DFT results

Compound  Space group  System  Functional  Remark  Result
rutile TiO2  P42/mnm  +1% biaxial strain in the (001) plane, other dimensions held  PET-OMat-S (machine-learned potential)  -  strain energy 2.804 meV/atom; mean biaxial stress (tension positive) 4.088 GPa
CaCdMo2O8  I-4  +1% biaxial strain in the (100) plane  SevenNet-l3i5 (machine-learned potential)  -  strain energy 0.965 meV/atom; mean biaxial stress (tension positive) 1.149 GPa
TaVN₂  Imm2  -4.5% strain applied along the [010] axis  PET-OMAD-S (machine-learned potential)  -  strain energy 44.48 meV/atom; uniaxial stress (tension positive) -33.52 GPa
CeLaZn₄  Imm2  (001) biaxial strain, ε = +0.75%  MACE-MPA-0 (machine-learned potential)  -  strain energy 0.521 meV/atom; mean biaxial stress (tension positive) 0.498 GPa
Li₂AgCl₃  Immm  (100) biaxial strain, ε = +1.6%  MACE-MPA-0+D3(BJ) (machine-learned potential)  -  strain energy 2.011 meV/atom; mean biaxial stress (tension positive) 1.081 GPa
In3Ga2As5  R3m  +1.6% biaxial strain in the (11-20) plane, other dimensions held  PET-OMat-S (machine-learned potential)  -  strain energy 5.285 meV/atom; mean biaxial stress (tension positive) 1.875 GPa
Ag₂Cu₃InSn₂  Pm  +1% strain applied along the [010] axis  MACE-MPA-0 (machine-learned potential)  -  strain energy 0.251 meV/atom; uniaxial stress (tension positive) 0.433 GPa
SbAsN₂  -  nanosheet, biaxial strain ε∥ = +1.5%  PET-MAD-S 1.6+D3(BJ) (machine-learned potential)  -  strain energy 3.810 meV/atom; mean in-plane 2D stress (positive = tensile) 1.261 N/m
Ru₂CoNiSi₈  Cm  -1% strain applied along the [001] axis  PET-OMat-S (machine-learned potential)  -  strain energy 0.628 meV/atom; uniaxial stress (tension positive) -1.494 GPa
hexagonal zinc(II) selenide  -  -0.5% strain applied along the [0001] axis  GGA-PBEsol  -  strain energy 0.257 meV/atom; uniaxial stress (tension positive) -0.435 GPa
Li2PtPdZn4  R-3m  -1% uniaxial strain along [11-20]  MACE-MPA-0 (machine-learned potential)  -  strain energy 0.102 meV/atom; uniaxial stress (tension positive) -0.217 GPa
LaScBr4Cl2  Pm  -1.5% uniaxial strain along [001]  GGA-PBEsol  -  strain energy 0.195 meV/atom; uniaxial stress (tension positive) -0.151 GPa
Sb2Te3  R-3m  +4.5% uniaxial strain along [11-20], other dimensions held  PET-OMat-S+D3(BJ) (machine-learned potential)  -  strain energy 10.58 meV/atom; uniaxial stress (tension positive) 2.336 GPa
TaWCo₆  P6̄m2  (112̄0) biaxial strain, ε = -0.75%  EAM (force field)  -  strain energy -2.986 meV/atom; mean biaxial stress (tension positive) 2.074 GPa
ordered Sc₀.₆Ga₀.₄N  I4/mmm  (001) biaxial strain, ε = +1.2%  PET-OMat-S+D3(BJ) (machine-learned potential)  -  strain energy 3.528 meV/atom; mean biaxial stress (tension positive) 4.259 GPa
W₂MoGeSi₅  Cm  +3% strain along [001], no Poisson relaxation  SevenNet-0 (machine-learned potential)  -  strain energy 9.265 meV/atom; uniaxial stress (tension positive) 6.849 GPa
ordered W₀.₅Mo₀.₅Al₅  P312  sheared by +4.5% between the [112̄0] and [11̄00] axes  GGA-PBEsol  doubtful  strain energy 8.632 meV/atom
hexagonal MnCoGe  P63/mmc  +0.8% biaxial strain in the (0001) plane  SevenNet-l3i5 (machine-learned potential)  -  strain energy 1.733 meV/atom; mean biaxial stress (tension positive) 2.749 GPa
L12 MgAg₃  -  (001) biaxial strain, ε = +1.5%  TPSS  doubtful  strain energy 2.580 meV/atom
4H-gallium(II) selenide  -  (0001) biaxial strain, ε = +2.4%  PBE+D3(BJ)  -  strain energy 9.191 meV/atom; mean biaxial stress (tension positive) 2.403 GPa
CoFe  P-6m2  +2.25% shear strain between [0001] and [11-20]  MEAM (force field)  not the ground state  strain energy 1.239 meV/atom; shear component of the stress tensor 1.542 GPa
cubic perovskite BaMoO3  Pm-3m  +3% biaxial strain in the (110) plane, other dimensions held  MACE-MPA-0 (machine-learned potential)  -  strain energy 23.38 meV/atom; mean biaxial stress (tension positive) 8.342 GPa
ordered CdS₀.₅Se₀.₅  P4̄m2  (001) biaxial strain, ε = -3.6%  Stillinger-Weber (force field)  -  strain energy 23.90 meV/atom; mean biaxial stress (tension positive) -4.188 GPa
ordered PtSe₀.₂₅S₁.₇₅  -  nanosheet, biaxial strain ε∥ = +2%  MACE-MPA-0 (machine-learned potential)  -  strain energy 9.075 meV/atom; mean in-plane 2D stress (positive = tensile) 1.937 N/m